DFT results

compound; space group; method; result
Al5N2P2As; R3m; PET-OMat-S (machine-learned potential); "Voigt–Reuss–Hill shear modulus 41.07 GPa; E_Hill 107.7 GPa; elastic stiffness constant C11 137.9 GPa; elastic stiffness constant C12 64.13 GPa; elastic stiffness constant C13 61.22 GPa; elastic stiffness constant C33 227.0 GPa"
AgIn3As2S2; P-4m2; DFT (PBEsol); "Voigt–Reuss–Hill shear modulus 19.96 GPa; E_Hill 53.79 GPa; elastic stiffness constant C11 96.01 GPa; elastic stiffness constant C12 34.01 GPa; elastic stiffness constant C13 49.51 GPa; elastic stiffness constant C33 71.68 GPa"
RbKBr2F2; Cmcm; DFT (PBEsol); "Voigt–Reuss–Hill shear modulus 7.91 GPa; E_Hill 21.21 GPa; ω_max(Γ) of the simulation cell 302.0 cm⁻¹; formation energy referenced to the I4/mmm phases of KBrF and RbBrF 4.182 meV per atom; Poisson's ratio (Voigt–Reuss–Hill average) 0.341; polycrystalline P-wave velocity 3.029 km/s"
LaRhBN; P4/nmm; MACE-MPA-0 (machine-learned potential); "Voigt–Reuss–Hill shear modulus 68.50 GPa; E_Hill 177.9 GPa; elastic stiffness constant C11 230.5 GPa; elastic stiffness constant C12 121.9 GPa; elastic stiffness constant C13 93.07 GPa; elastic stiffness constant C33 250.6 GPa"
In5PAsSb3; R3m; PET-OMat-S (machine-learned potential); "Voigt–Reuss–Hill shear modulus 20.36 GPa; E_Hill 52.54 GPa; elastic stiffness constant C11 72.88 GPa; elastic stiffness constant C12 28.83 GPa; elastic stiffness constant C13 22.50 GPa; elastic stiffness constant C33 82.48 GPa"
AgAlSiO4; I-4; DFT (PBEsol); "Voigt–Reuss–Hill shear modulus 32.19 GPa; E_Hill 85.07 GPa; elastic stiffness constant C11 121.9 GPa; elastic stiffness constant C12 56.73 GPa; elastic stiffness constant C13 63.72 GPa"
Hg3Ga3Te2SeI3; P31m; PBEsol+D4; "Voigt–Reuss–Hill shear modulus 14.41 GPa; E_Hill 36.64 GPa; ω_max(Γ) of the simulation cell 256.3 cm⁻¹; formation energy referenced to the P3m1 phases of HgGaTeI and HgGaSeI -0.421 meV per atom; Poisson's ratio (Voigt–Reuss–Hill average) 0.271"
Na2ThAs2; P-3m1; DFT (PBEsol); "Voigt–Reuss–Hill shear modulus 28.10 GPa; E_Hill 69.98 GPa; elastic stiffness constant C11 96.62 GPa; elastic stiffness constant C12 29.50 GPa; elastic stiffness constant C13 28.39 GPa"
CdGa2PbAs4; I-42m; DFT (LDA); "Voigt–Reuss–Hill shear modulus 31.76 GPa; E_Hill 81.50 GPa; elastic stiffness constant C11 90.52 GPa; elastic stiffness constant C12 49.02 GPa; elastic stiffness constant C13 48.05 GPa; elastic stiffness constant C33 92.04 GPa"
Ag4S3; I41/amd; MACE-MPA-0 (machine-learned potential); "Voigt–Reuss–Hill shear modulus 6.12 GPa; E_Hill 17.60 GPa; elastic stiffness constant C11 58.20 GPa; elastic stiffness constant C12 30.21 GPa; elastic stiffness constant C13 49.96 GPa; elastic stiffness constant C33 98.11 GPa"
CaPr2S3; P-3m1; PET-OMat-S (machine-learned potential); "Voigt–Reuss–Hill shear modulus 35.14 GPa; E_Hill 90.15 GPa; elastic stiffness constant C11 110.3 GPa; elastic stiffness constant C12 41.63 GPa; elastic stiffness constant C13 54.03 GPa; elastic stiffness constant C33 102.8 GPa"
Ag2Cd2I3Cl3; Cm; PET-OMAD-S (machine-learned potential); "Voigt–Reuss–Hill shear modulus 5.25 GPa; E_Hill 14.62 GPa; ω_max(Γ) of the simulation cell 196.1 cm⁻¹; formation energy referenced to the C2/m phases of AgCdCl3 and AgCdI3 26.33 meV per atom; Poisson's ratio (Voigt–Reuss–Hill average) 0.392; polycrystalline P-wave velocity 2.366 km/s"
WRu2Co; P4/mmm; PET-OMat-S (machine-learned potential); "Voigt–Reuss–Hill shear modulus 150.4 GPa; E_Hill 382.1 GPa; elastic stiffness constant C11 412.4 GPa; elastic stiffness constant C12 184.6 GPa; elastic stiffness constant C13 225.9 GPa; elastic stiffness constant C33 401.4 GPa"
InGaAlN3; Cm; PET-OMAD-S (machine-learned potential); "Voigt–Reuss–Hill shear modulus 81.09 GPa; E_Hill 209.4 GPa; Poisson's ratio (Voigt–Reuss–Hill average) 0.291; empirical-model Hv 12.24 GPa; polycrystalline P-wave velocity 6.942 km/s; isotropic aggregate V_S 3.768 km/s"
Rb4AlGa3Si2Ge2; Imm2; DFT (PBEsol); "Voigt–Reuss–Hill shear modulus 22.51 GPa; E_Hill 54.52 GPa; formation energy referenced to the P-6m2 phases of Rb2Ga2SiGe and Rb2Al2SiGe 2.727 meV per atom; Poisson's ratio (Voigt–Reuss–Hill average) 0.211; polycrystalline P-wave velocity 4.082 km/s; isotropic aggregate V_S 2.470 km/s"
Sn4GePb3; Pmm2; PET-OMat-S (machine-learned potential); "Voigt–Reuss–Hill shear modulus 13.45 GPa; E_Hill 35.45 GPa; Poisson's ratio (Voigt–Reuss–Hill average) 0.318; polycrystalline P-wave velocity 2.788 km/s; isotropic aggregate V_S 1.442 km/s; θ_D from elastic constants 143.6 K"